First-principles data

- Sb2TeSe2 (space group #160): r²SCAN with spin-orbit coupling overall weight of one spin axis in the CB-edge spin texture with the r2SCAN meta-GGA 50 %, valley splitting at the valence band maximum (r2SCAN) 0.000 meV